Simulation summary

Q: What does PBEsol give for tetragonal WO3 (P4/ncc) (ε_biax = +3.6% in the (001) plane)?
A: The E_strain is 23.48 meV per atom and the avg. in-plane stress (+ = tension) is 10.70 GPa.

Task: estimate the MACE-MPA-0 (machine-learned potential) result for TiSc4N4P (Cm) ((100)-plane biaxial strain: -4.5%, cell clamped out of plane).
Answer: E_strain 67.64 meV per atom and avg. in-plane stress (+ = tension) -22.56 GPa

Task: estimate the PET-OMat-S (machine-learned potential) result for Ni5PtFe6 (P4/mmm) (-1.6% uniaxial strain parallel to [110]).
Answer: E_strain -0.063 meV per atom and longitudinal stress in uniaxial tension (+) or compression (−) -1.182 GPa

Task: estimate the r2SCAN result for TiSi3O8 (P3m1) (ε_biax = +3% in the (10-10) plane) (remark: doubtful).
Answer: E_strain 20.16 meV per atom